First-principles data

* H-covered Ir(100) at a coverage of 6.8 H atoms/nm², starting from the clean surface, surface unit cell of 1.18 nm²: rev-vdW-DF2//r²SCAN+rVV10 (remark: r2SCAN+rVV10 missed its lab check on level shifts) work function 5.73 eV, change in work function from the unmodified surface -0.07 eV
* amorphous InGaZnO_x (In/Ga/Zn molar ratio 10/1/1), O atom (bonded to 3 In and 1 Ga; 3.79 Å from the defect) at interstitial H (charge +1; as a hydroxyl; nearest metals Zn at 2.2 Å, In at 2.6 Å, In at 2.7 Å, In at 2.8 Å and In at 2.9 Å): LAK on r²SCAN geometries (remark: such values missed their lab check; a learned potential made the glass; the sign means little, as η is near 1) quadrupole coupling C_Q of ¹⁷O 0.59 MHz
* first activated complex formed when an aqueous HF2⁻ ion breaks the silicon–oxygen bond of the SiO2 model compound Si(OSiH3)(OH)2-OH, 3 further explicit waters, etchant at 1 mol/L, associative path; at this point: Si-F forms and H transfer: ωB97M-V/SMD//B3LYP-D4 Si-O Wiberg bond order (bond to the leaving group) 0.71, intrinsic atomic orbital charge on the central Si 1.90 e, intrinsic atomic orbital charge on the leaving O -0.91 e, Si-F Wiberg bond order (forming bond) 0.22
* a-Si3N4 with 4.3 NH2/nm² and 4.3 NH/nm², (1-ethyl-1,4-cyclohexadiene)(ethylbenzene)ruthenium adsorbed on a full inhibitor layer of acetylacetone (enol) (bound by Hacac + NH2* → C5H7O2* + NH3; 3.4 per nm²), less one molecule per cell,, 1.16 nm² surface unit cell: r²SCAN+rVV10 (remark: not checked against measurements; one patch of a glass that a learned potential made; the slab has a lower form) molecular adsorption energy (negative if bound) -0.85 eV